| Formula | Symmetry | Case | Method | Remark | Shortest Sn–Zn bond length, q = +1 [Å] | Displacement of Sn from the lattice site in charge state +1 [Å] |
|---|---|---|---|---|---|---|
| ordered Mg0.25Zn0.75Se | #215 | Sn replacing Se (SnSe), alloy with ordered site occupancies | r²SCAN | this charge state isn't settled | 2.55 | 0.61 |